| Formula | Space group | Case | Theory | Result |
|---|---|---|---|---|
| β-MoSi2 | P6222 | Se substituting for Mo, 1 in 9 | MS2 | computed gap between the highest occupied and lowest unoccupied levels 0.000 eV |
| LaTa2Fe3 (110) | P4/mmm | slab thickness = 4.3 Å | r²SCAN+rVV10 | workfunction 3.5 eV |